Computed values

Q: What does DFT (LDA) give for CrFe$_{4}$Rh (F$\bar{4}$3m) (biaxially strained by +0.75% in the (001) plane) (remark: doubtful)?
A: The mean atomic volume is 11 Å3/atom.